compound & symmetry & system & theory & remark & result \\
\hline
FePt2 & - & (10-10) film, about 15 Å thick & r2SCAN & - & magnetic moment 1.38 μB/atom \\
CaLaAuCu & F-43m & neutral Au-on-La antisite, 32-atom cell & r2SCAN & - & mean outward shift of the defect site's first shell of neighbours 0.107 Å; largest shift of a host atom 0.295 Å \\
Ba8Rh2AsP & P-1 & - & PBEsol & - & formation energy -0.46 eV/atom \\
TlGeSbBr6 & P312 & (11-20) surface, 3.6 Å film & r2SCAN & - & ionization potential 6.59 eV \\
Ti5MnIr6(001) surface & P2/m & 6.6 Å film & HSE06 & not the ground state & calculated band gap 0.00 eV \\
MgCdSSe & Cm & - & LDA & - & electron effective mass 0.14 m_e \\
ordered TaAs1.5P0.5 & C2/m & Sb incorporated on the As sublattice (Sb_{As}) (8-fold site), 1 in 18 & HSE06 & - & density of states within about 0.4 eV of the Fermi level 0.085 states/eV per atom \\
Ca6NbO8 & I4/mmm & neutral C at an interstitial site (C_{i}), 30-atom cell & PBEsol & - & density of states within about 0.4 eV of the Fermi level 0.008 states/eV per atom \\
WIr3 & Pmmn & (100) surface, 8.7 Å film & PET-OMAD-S (machine-learned potential) & - & surface energy 2.74 J/m2 \\
Sc3MoO6 & R-3 & Hf incorporated on the Sc sublattice (Hf_{Sc}), 1 in 12 & HSE06 & doubtful: two programs disagree under PBEsol & calculated gap between filled and empty levels 1.596 eV; net spin moment of the cell 11 μB \\
ZrTeSe4 & C2/m & - & HSE06+D3 & - & volume 27.1 Å³/atom \\
1T-SiTe2 & P-3m1 & Cu substituting for Si, 1 in 9 & rVV10 & - & substitution energy -0.09 eV \\
La4CuZn & P4/mmm & - & MACE-MPA-0 (machine-learned potential) & - & elastic constant C44 16.94 GPa; Poisson's ratio (Hill average) 0.300; longitudinal speed of sound in a polycrystal 2.888 km/s; transverse speed of sound in a polycrystal 1.542 km/s; elastic Debye temperature 166.1 K \\
CaHgSn(10-10) surface & P63mc & 8.3 Å film & r2SCAN+SOC & - & density of states within about 0.2 eV of the Fermi level 0.535 states/eV per atom \\
In5AlAs3Sb3(010) surface & Amm2 & 8.6 Å film & r2SCAN & - & density of states within about 0.2 eV of the Fermi level 0.395 states/eV per atom \\
Sc3Ni2Ga & P4/mmm & - & HISS & - & density of states within about 0.2 eV of the Fermi level 0.409 states/eV per atom \\
Ni4S(001) surface & P-421c & 5.0 Å film & MS1 & - & work function 5.00 eV \\
Ba3SrCa2O6 & P-62m & - & rigid-ion Morse (force field) & - & volume 17.5 Å³/atom \\
ZrTa2SiC4 & P3m1 & - & r2SCAN & doubtful: it includes the strain energy of another functional's geometry & formation energy -0.14 eV/atom \\
MoSn5 & I4/mcm & neutral Mo antisite on the Sn site (Mo_{Sn}) (9-fold site), 24-atom cell & HSE06 & - & density of states within about 0.4 eV of the Fermi level 0.363 states/eV per atom \\
Ag4TaNb3O12 & Im-3m & - & MS1 & doubtful: it includes the strain energy of another functional's geometry & formation energy -1.92 eV/atom \\
Mg2Cd4HgSe7 & R3m & neutral vacancy on the Mg sublattice (V_{Mg}) (site 2 of 2), 42-atom cell & HSE06 & doubtful: the moment doesn't fit the electron count, so bands are partly filled on this k-mesh & calculated widest gap near the Fermi level 0.932 eV; calculated gap between filled and empty levels 0.000 eV; net spin moment of the cell 1.649 μB; largest spin moment on one atom 0.337 μB \\
Ge6SSeTe4 & P3m1 & Cl incorporated on the S sublattice (Cl_{S}), 1 in 4 & r2SCAN+rVV10 & doubtful & substitution energy 0.17 eV \\
MnFe2Ga & Immm & - & PBEsol & - & formation energy -0.05 eV/atom \\
Sc6Ge2PTe3 & C2/m & (010) surface, 11.8 Å film & r2SCAN & - & mean distance to the nearest neighbour 2.719 Å; distance between the film's outermost nuclei 10.34 Å; shortest distance between two atoms 2.558 Å \\
RbIrPoO6 & P312 & - & PBEsol & - & elastic constant C44 12.52 GPa; largest spin moment on one atom 0.867 μB; Poisson's ratio (Hill average) 0.314; longitudinal speed of sound in a polycrystal 3.386 km/s; transverse speed of sound in a polycrystal 1.762 km/s; elastic Debye temperature 224.9 K \\
Sr5As3 & P63/mcm & La incorporated on the Sr sublattice (La_{Sr}) (14-fold site), 1 in 30 & SOGGA & - & density of states within about 0.4 eV of the Fermi level 0.319 states/eV per atom \\
La2Rh3Ge & R-3m & neutral Rh antisite on the Ge site (Rh_{Ge}), 24-atom cell & r2SCAN+D3(BJ) & - & density of states within about 0.4 eV of the Fermi level 0.481 states/eV per atom \\
Nb3S4 & P63/m & Rh incorporated on the Nb sublattice (Rh_{Nb}), 1 in 12 & GFN1-xTB (tight binding) & - & density of states within about 0.4 eV of the Fermi level 0.915 states/eV per atom \\
Ir3Sn4 & - & slab cut parallel to the (10-11) plane, about 7 Å thick & HSE06 & doubtful & density of states within about 0.2 eV of the Fermi level 0.343 states/eV per atom \\
Zn2SiO4 phase II & - & Cr incorporated on the Si sublattice (Cr_{Si}), 1 in 4 & PBEsol+DMFT & - & largest lasting moment of a d shell in the paramagnet 1.889 μB; largest instantaneous moment of a d shell 2.235 μB \\
SrReO3(100) surface & C2/m & 12.3 Å film & PBEsol & - & calculated smallest direct gap 0.589 eV \\